Computed values

formula; space group; system; functional; remark; result
PtSeO4; I-4, tetragonal; -; DFT-PBEsol; doubtful; "one-third of the trace of the high-frequency dielectric tensor 7.212; directionally averaged long-wavelength refractive index 2.686"
rock-salt TiC; Fm-3m, cubic; under uniaxial strain of +0.75% in the [001] direction; GFN1-xTB (tight binding); -; frequency of the lowest Γ-point optical mode (negative values denote imaginary frequencies) 356.4 cm-1
zinc-blende SiGe; F-43m, cubic; under uniaxial strain of -0.5% in the [110] direction; PBEsol on HSE06 bands + spin-orbit coupling; -; "300 K electron mobility averaged over x, y and z 998.6 cm²/(V s); μ_e along the stress axis at 300 K 833.9 cm²/(V s); mean electron mobility transverse to the applied stress at 300 K 1081 cm²/(V s); μ_p at 300 K (isotropic average) 1915 cm²/(V s); hole mobility parallel to the applied stress at 300 K 3142 cm²/(V s); mean transverse hole mobility μ_h (⊥ loading axis, T = 300 K) 1302 cm²/(V s)"
Pb4GeSe2Te3; R3m, rhombohedral; -; DFT-r2SCAN; doubtful; hole effective mass m_h* harmonically averaged over directions 0.149 m0
MgSr2P2; Cmc2_1, orthorhombic; -; DFT-r2SCAN; -; static dielectric constant κ 13.8
SnCdPb4S6; P-3m1, trigonal; -; PET-MAD-S 1.6 (machine-learned potential); -; frequency of the lowest Γ-point optical mode (negative values denote imaginary frequencies) 28.26 cm-1
Hg4Mg2Se5S; Cm, monoclinic; (100) biaxial strain, ε = +0.75%; BEEF-vdW; -; "strain energy E_s 0.595 meV per atom; mean biaxial stress (tension positive) 0.439 GPa"
K2HgSiSe4; I-42m; -2.4% uniaxial strain along [001]; HSE06+BSE; -; "binding energy of the lowest Q = 0 exciton 0.444 eV; excitation energy of the lowest-lying bright excitonic state 2.491 eV"
CuZn2Mg3; Cmmm, orthorhombic; -; DFT-r2SCAN; -; frequency of the lowest Γ-point optical mode (negative values denote imaginary frequencies) 22.40 cm-1
Fe2CdSiP; I4mm, tetragonal; -; LDA (VWN); doubtful: the average over energy may be far from the value at the Fermi level itself, and can even change the other way; density of states within about 0.2 eV of the Fermi energy 0.812 states/eV per atom
Ga6ZnAg; P4/mmm, tetragonal; in the MgZnGa6 lattice; DFT-r2SCAN; -; "average distance from each atom to its closest neighbor 2.850 Å; mean distance between the silver site and the 12 closest atoms 2.919 Å"
BeCdHg2Te4; P-42m; -; DFT-r2SCAN; -; formation energy from the elements -0.32 eV/atom